Simulation summary

r²SCAN predicts that NiSi3P2 (102) [No. 1] (terminated by 3 Si over Si and, on the other side, terminated by Si over 2 P) has a γ_avg of 1.18 J m⁻² and an average isotropic surface stress (positive = tensile) of 0.2 N/m.
r²SCAN predicts that Ca6NbO8 (100) [No. 225] (terminated by Ca2NbO4 over O and, on the other side, terminated by O over Ca4O2) has a γ_avg of 0.81 J m⁻² and an average isotropic surface stress (positive = tensile) of 1.9 N/m.
r²SCAN predicts that antiperovskite Mn3PtN (100) (terminated by Mn2N over MnPt and, on the other side, terminated by MnPt over Mn2N) has a γ_avg of 1.71 J m⁻² and an average isotropic surface stress (positive = tensile) of 2.4 N/m.
r²SCAN predicts that YCo3B2 (0001) [No. 191] (terminated by YB2 over 3 Co and, on the other side, terminated by 3 Co over YB2) has a γ_avg of 2.58 J m⁻² and an average isotropic surface stress (positive = tensile) of 1.6 N/m.